{"formula": "gaseous Mg(NH2)(NEt2)⁻", "case": "doublet, anion of: amido(diethylamido)magnesium", "xc": "ωB97X-D3(BJ)", "minimum center–ligand bond length r(Mg–N) [angstrom]": 1.959, "longest Mg–N distance from the central atom to a ligand [angstrom]": 1.987, "bond angle ∠(N–Mg–N) [degrees]": 127}